| Crystal | System | Functional | Remark | Result |
|---|---|---|---|---|
| surface reaction N2H4(ads) → NH2NH(ads) + H(ads) on Cp-covered Ir(111) (1.9 Cp nm⁻²) | slab cell with a surface area of 1.61 nm² | rev-vdW-DF2 | this method missed its lab check on clean surfaces' barriers; the layer has a lower arrangement that the search missed | activation barrier from the adsorbed reactant 0.80 eV; reverse activation barrier from the separately adsorbed products 1.02 eV |
| reaction Rh(acac)(cod)* → Rh(cyclo[CH2CH2CHCHCH2CHCHCH])(acac)* + H* on Rh(211) precovered with 5.6 CH3 per nm² | 1.78 nm² cell, acac: acetylacetonate, cod: 1,5-cyclooctadiene | RPBE//rev-vdW-DF2 | the reactant is unbound in this method, so this means little | activation barrier from the adsorbed reactant 1.58 eV |
| (CH3)2NNH2(a) → N(CH3)2(a) + NH2(a) on Mo(110) precovered with 10.7 × 10¹⁴ CO/cm² | slab cell with a surface area of 1.12 nm² | rev-vdW-DF2 | this method missed its lab check on clean surfaces' barriers | activation barrier from the adsorbed reactant 0.90 eV; energy of the transition state less that on the clean surface, both relative to the gas 1.28 eV |
| reaction Ru(C6H6)(chd)* → Ru(cyclo[CH2CHCHCHCHCH])(C6H6)* + H* on Al-terminated RuAl(100) precovered with 16.1 H per nm² | 1.61 nm² cell, chd: 1,3-cyclohexadiene | rev-vdW-DF2 | this method missed its lab check on clean surfaces' barriers; DFT didn't follow the whole path | activation barrier from the adsorbed reactant 1.94 eV |
| H abstraction from HCOOH* forming COOH* and H* on Ru(10-15) functionalized with 1.8 acac per nm² | 1.69 nm² cell, acac: acetylacetonate | rev-vdW-DF2 | this method missed its lab check on clean surfaces' barriers; the saddle is mainly another motion than the bond's breaking | activation barrier from the adsorbed reactant 0.21 eV; reverse activation barrier from the separately adsorbed products 0.90 eV |
| the reaction Cu(hfac)(cod)* → Cu(cyclo[CH2CH2CHCHCH2CHCHCH])(hfac)* + H* on Al-terminated θ-CuAl2(001) precovered with 3.8 CH3 per nm² | 1.83 nm² cell, cod: 1,5-cyclooctadiene, hfac: hexafluoroacetylacetonate | rev-vdW-DF2 | this method missed its lab check on clean surfaces' barriers; the surface itself rearranges; a bond is so stretched that an adsorbate may be little more than its pieces; an adsorbed state may be short-lived; it may split as it lands; the search may have missed a lower arrangement of the layer | activation barrier from the adsorbed reactant 1.82 eV |
| CH2CCHCCH(ads) → CH2CCHCC(ads) + H(ads) on Al-terminated NiAl(100) | - | RPBE//rev-vdW-DF2 | - | activation barrier from the adsorbed reactant 1.45 eV; energy of the transition state relative to the gas-phase reactant -1.90 eV |
| CH3NCHC(CH2)O(ads) → CH3NCH(ads) + CH2CO(ads) on NiSi(010) (Ni–Si termination, axis order b < a < c) | - | RPBE//rev-vdW-DF2 | - | activation barrier from the adsorbed reactant 1.15 eV |